Formula; System; Method; Remark; IAO partial charge on As in the ground state [e]
pseudomorphic Al0.25Ga0.75As/GaAs(001); "As atom (bonded to 1 Al at 2.45 Å and 3 Ga at 2.46 Å; 2.1 Å into the Al0.25Ga0.75As from the interface) in a stack"; HSE06; "one small model of the interface; the alloy is an ordered stand-in"; -0.14
Al2O3 on In0.5Ga0.5As(001) with As termination; "As atom (bonded to 1 H at 1.52 Å, 1 Ga at 2.49 Å, 1 Al at 2.57 Å and 1 In at 2.79 Å; 1.0 Å into the In0.5Ga0.5As from the interface) in a stack"; HSE06; "one small model of the interface; the alloy is an ordered stand-in"; -0.11
pseudomorphic In0.5Ga0.5As on InP(001); "As atom (bonded to 2 Ga at 2.49 Å and 2 In at 2.62 Å; 9.6 Å into the In0.5Ga0.5As from the interface) in a stack"; HSE06; "one small model of the interface; the alloy is an ordered stand-in"; -0.17